InY4Ga3 [P4/mmm]
functional: MS2
theoretical band gap: 0.00 eV

strontium hexafluoroplumbate(IV) (SrPbF6) [#148]
functional: HSE
theoretical band gap: 6.24 eV

Sc3AuIn2 [#123]
functional: GGA-PBEsol
theoretical band gap: 0.00 eV

Zr3GeO8 [#121]
functional: vdW-DF3-opt2
theoretical band gap: 4.04 eV

MgZn2AsClI2 [Pm]
functional: vdW-DF-C09
theoretical band gap: 1.75 eV

FrRb2TaO4 [#121]
functional: HSE
theoretical band gap: 4.83 eV

Ti3Ni [#223]
functional: HSE
theoretical band gap: 0.00 eV

thallium(I) hexafluorophosphate (TlPF6) [#166]
functional: HSE
theoretical band gap: 7.32 eV

Cs2KRbAu2P2 [Pm], at 4 GPa
functional: GGA-PBEsol
theoretical band gap: 0.54 eV

ZrCu4Sn [#216]
functional: LDA
theoretical band gap: 0.00 eV

BN [F-43m]
functional: PBEsol0
theoretical band gap: 6.45 eV
measured: band gap 6.4 eV (zincblende, 300 K, indirect)

LaCu2B2C [#139], fixed LaIr2B2C cell
functional: HISS
theoretical band gap: 0.00 eV